Calculated properties

Q: What does HSE06 give for Fe5Ga4Si (P4/mmm) (on the lattice of Fe5Al4Si)?
A: The density of states within about 0.2 eV of the Fermi level is 0.303 states/eV per atom, the spin polarisation near the Fermi level is -23.51 % and the largest spin moment on one atom is 2.723 μB.